PdBiTe in Pmn2_1, orthorhombic by r²SCAN+rVV10 -> ΔH_f -0.34 eV atom⁻¹
RbAlMo2O8 in P-3m1 by r2SCAN meta-GGA -> ΔH_f -2.44 eV atom⁻¹
KCuPO4·H2O in P21/c by r2SCAN meta-GGA -> ΔH_f -1.72 eV atom⁻¹
Ag7Cu in P4/mmm, tetragonal by r2SCAN meta-GGA -> ΔH_f 0.03 eV atom⁻¹
Ti2AgSe4 in P2/m, monoclinic by r2SCAN meta-GGA -> ΔH_f -1.07 eV atom⁻¹
AuY2Si2 in C2/m, monoclinic by r2SCAN meta-GGA -> ΔH_f -0.87 eV atom⁻¹
RhPdCuGa in F-43m by r2SCAN meta-GGA -> ΔH_f -0.48 eV atom⁻¹
MnCr5Nb6 in Immm, orthorhombic by r2SCAN meta-GGA -> ΔH_f 0.14 eV atom⁻¹